According to r2SCAN+rVV10, the band of the bend of SiH bonded to three Si (4 modes per cell) at the reacting site before the step N-H* + MoO2Cl2 → N-MoO2Cl* + HCl on dimerized Si(100)-(2×1) slab with one Si–NH<sub>2</sub> and one Si–H bond per dimer (all Si–NH<sub>2</sub> on the same side of the row) (1.2 nm² cell) (remark: not checked against measurements; this method's intensities are noisy on Si and Ge, and weak ones by twofold or more) has an IR intensity per cell with the field normal to the surface of 0.9 km/mol.